Calculated properties

monoclinic NbSb2(20-1) covered by cubic YSe(100) was studied in r2SCAN+rVV10, where its interfacial work of separation equals 1.41 J/m^2, its shortest nearest-neighbor distance across the interface equals 3.01 Å and its interfacial contact potential equals -2.15 eV.
tetragonal Si3Ge(110) [diamond structure (100)] deposited on rhombohedral KNdS2(10-14), coincidence cell 2 was studied in r2SCAN+rVV10 with HSE06 band edges (remark: 4f levels left out), where its valence band lineup (Si3Ge measured from KNdS2) equals 1.93 eV and its conduction band lineup (Si3Ge measured from KNdS2) equals -0.312 eV.
Within r2SCAN+rVV10, I4/mmm TiAl3(112) on C2/m Al2O3(100) (remark: this method failed a lab check: work of separation) is found to have an interfacial work of separation of 0.545 J/m^2.
Within r2SCAN+rVV10, monolayer PtSe2 stacked on monolayer WS2 is found to have an interlayer adhesion energy of 16.0 meV Å⁻², an interlayer spacing of 3.46 Å and an interfacial dipole of 0.0106 eV.
Within r2SCAN+rVV10 with HSE06 band edges, cubic TiNiSn(110) deposited on cubic BaSnO3(110) is found to have a valence band lineup (TiNiSn measured from BaSnO3) of 2.56 eV and a conduction band lineup (TiNiSn measured from BaSnO3) of 0.569 eV.
orthorhombic MgHgSe2 (Pmn2_1) was studied in r2SCAN meta-GGA, where its ρ equals 5.71 g/cc, its energy above the lowest-energy combination of other phases equals 16 meV atom⁻¹ and its cohesive energy (E_coh) equals 2.66 eV per atom.
tetragonal LuPO4(110) deposited on orthorhombic Cu2MgSiS4(110) was studied in r2SCAN+rVV10 with HSE06 band edges, where its valence band lineup (LuPO4 measured from Cu2MgSiS4) equals -3.61 eV and its conduction band lineup (LuPO4 measured from Cu2MgSiS4) equals 1.57 eV.
Within r2SCAN+rVV10, tetragonal Sr4P2O(001) covered by monoclinic Y2MoO6(100) is found to have an interfacial work of separation of 0.935 J/m^2, a shortest nearest-neighbor distance across the interface of 2.34 Å and an interfacial dipole of 0.930 eV.
Within r2SCAN meta-GGA, cubic ScAu2In (Fm-3m) is found to have a r2SCAN work of adhesion to Cu(111) of 2.40 J/m^2.
Within r2SCAN+rVV10, cubic Co(110) covered by tetragonal IrO2(100) is found to have an interfacial work of separation of 3.29 J/m^2, a shortest nearest-neighbor distance across the interface of 1.83 Å and an interfacial contact potential of 1.45 eV.
Within r2SCAN+rVV10 with HSE06 band edges, monolayer MoSe2 stacked on monolayer WSe2 (remark: this method failed a lab check: barrier for holes) is found to have a valence band lineup (WSe2 measured from MoSe2) of 0.369 eV.
Within r2SCAN+rVV10, trigonal PtTe2(0001) covered by cubic Na(110) is found to have an interfacial work of separation of 0.879 J/m^2, a shortest nearest-neighbor distance across the interface of 2.97 Å and an interfacial contact potential of -1.55 eV.